Simulation summary

* TaPtS2Se2 (space group P3m1), Nb substituting for Ta, 1 in 4: vdW-DF-cx (remark: doubtful: it includes the strain energy of another functional's geometry) ΔE_sub -0.17 eV
* MgZn3W4O16 (space group P2), S substituting for O (site 8 of 8), 1 in 32: r2SCAN+D3(BJ)-ATM ΔE_sub 3.74 eV
* TiIrCoAl (space group F-43m), Pt substituting for Ir, 1 in 8: PBEsol ΔE_sub 0.19 eV
* CdZn3Se4 (space group Amm2), Se-site Sb (Sb_{Se}) (next to 2 Cd and 2 Zn), 1 in every 16 substituted: LDA (remark: doubtful: it includes the strain energy of another functional's geometry) ΔE_sub 2.47 eV
* MnFeZrSi2 (space group I-4m2), Zr-site Mo (Mo_{Zr}), 1 in every 5 substituted: r2SCAN ΔE_sub 2.67 eV
* Si4C (space group Imm2), As substituting for Si (site 2 of 5), 1 in 40: BEEF-vdW (remark: doubtful: it includes the strain energy of another functional's geometry) ΔE_sub 1.44 eV
* D022 NbPd3, Pd-site Na (Na_{Pd}) (site 1 of 2), 1 in every 27 substituted: PET-OMat-S (machine-learned potential) ΔE_sub 2.08 eV
* Fe3Al4 (space group I4/mmm), Fe-site Os (Os_{Fe}) (9-fold site), 1 in every 15 substituted: PBEsol ΔE_sub 0.09 eV
* Ru3Sn7 (space group Im-3m), Ru-site Os (Os_{Ru}), 1 in every 12 substituted: r2SCAN+rVV10 ΔE_sub 0.76 eV
* Ti3Te (space group P1), Se substituting for Te, 1 in 8: PET-OMAD-S (machine-learned potential) ΔE_sub -0.93 eV
* Hf5Rh4Zn (space group P4/mmm), Hf-site Zr (Zr_{Hf}) (site 1 of 3), 1 in every 20 substituted: r2SCAN+D3(BJ)+SOC (remark: doubtful: it includes the strain energy of another functional's geometry) ΔE_sub 0.18 eV
* Fe2AlB2 (space group P4/mbm), Pb substituting for Al, 1 in 6: MACE-MPA-0 (machine-learned potential) ΔE_sub 5.51 eV
* WNiAl2 (space group Fm-3m), Ni-site Zn (Zn_{Ni}), 1 in every 8 substituted: LDA (remark: doubtful: it includes the strain energy of another functional's geometry) ΔE_sub 0.94 eV
* Mo3Ru (space group Pm-3n), Ru-site Cu (Cu_{Ru}), 1 in every 8 substituted: PBEsol ΔE_sub 0.38 eV
* Mo8P5 (space group Pm), P-site As (As_{P}) (site 3 of 5), 1 in every 10 substituted: PET-MAD-S 1.6 (machine-learned potential) ΔE_sub 1.18 eV
* Ba2ZrTiO6 (space group P4mm), Zr-site Nb (Nb_{Zr}), 1 in every 4 substituted: HSE06 (remark: doubtful: it includes the strain energy of another functional's geometry) ΔE_sub 2.85 eV
* HfZr3Sb2P2 (space group P3m1), P-site Se (Se_{P}) (next to 3 Hf and 3 Zr), 1 in every 8 substituted: r2SCAN+SOC (remark: doubtful: it includes the strain energy of another functional's geometry) ΔE_sub 0.68 eV
* Ca3Pt4Si2 (space group C2/m), Si-site Ga (Ga_{Si}), 1 in every 6 substituted: MACE-MPA-0 (machine-learned potential) ΔE_sub 0.33 eV
* Y2Sc3AlN6 (space group C2), Mg substituting for Sc (site 2 of 3), 1 in 12: r2SCAN+SOC ΔE_sub 3.40 eV
* pyroxene-type BiGaO3, Bi-site Hf (Hf_{Bi}), 1 in every 8 substituted: r2SCAN (remark: doubtful) ΔE_sub -4.58 eV
* Fe4CoPt3 (space group C2/m), Pt-site Ag (Ag_{Pt}) (next to 4 Co and 8 Fe), 1 in every 12 substituted: r2SCAN (remark: doubtful: the cells may differ in a second way, such as a distortion that only some of them made, so their differences needn't come from the stated change) ΔE_sub 1.42 eV
* BaPd2Al (space group R-3m), Al-site Ga (Ga_{Al}), 1 in every 8 substituted: PET-OMat-S (machine-learned potential) ΔE_sub 0.10 eV
* Mg5Al9 (space group R-3m), Al-site Si (Si_{Al}) (site 1 of 3), 1 in every 36 substituted: r2SCAN+SOC (remark: doubtful: it includes the strain energy of another functional's geometry) ΔE_sub 0.36 eV
* Pd3Ge (space group I4/mcm), Pd-site Li (Li_{Pd}) (13-fold site), 1 in every 24 substituted: HSE06 ΔE_sub -0.23 eV